Simulation summary

monoclinic Fe2 Ge3 Nb2 Sc2 Si1 (space group No. 8), (100) biaxial strain, ε = +1.5% by r²SCAN → longest center-to-vertex distance in the Si coordination polyhedron 2.791 Å, strain along the (100) plane normal -1.109 %